Q: What does revTPSS give for ScBN2 (space group P3m1, trigonal)?
A: The direction-averaged hole mass m_h (harmonic mean) is 1.125 m_e.

Task: estimate the r2SCAN+D3(BJ) result for ScInN2 (space group C2, monoclinic).
Answer: direction-averaged hole mass m_h (harmonic mean) 1.494 m_e

Q: What does DFT (PBEsol) give for CdZnGeO4 (space group Imma, orthorhombic) (+1.5% biaxial strain in the (010) plane) (remark: doubtful)?
A: The direction-averaged hole mass m_h (harmonic mean) is 2.690 m_e.

Q: What does LAK give for MgSr2TeO6 (space group Fm-3m) (on the lattice of MgBa2TeO6) (remark: doubtful)?
A: The direction-averaged hole mass m_h (harmonic mean) is 1.253 m_e.

Task: estimate the DFT (PBE) result for Sb2FeGaO6 (space group R3) (-1% biaxial strain in the (0001) plane) (remark: doubtful: the k-points may have missed a band edge, or a crossing of bands).
Answer: direction-averaged hole mass m_h (harmonic mean) 1.984 m_e

Task: estimate the DFT (PBE) result for MgCd2Zn2S5 (space group R3m, rhombohedral).
Answer: direction-averaged hole mass m_h (harmonic mean) 0.463 m_e, isotropic shear modulus μ (Hill approximation) 21.96 GPa, Young's modulus E in the Hill approximation 58.52 GPa, stiffness matrix element C11 87.29 GPa and stiffness matrix element C12 44.81 GPa

Task: estimate the rVV10+U result for ZnTlAlO4 (space group R3m, rhombohedral) (remark: doubtful).
Answer: direction-averaged hole mass m_h (harmonic mean) 2.742 m_e

Q: What does DFT (r2SCAN) give for GeHf3O8 (space group P312, trigonal) (remark: doubtful)?
A: The direction-averaged hole mass m_h (harmonic mean) is 2.852 m_e.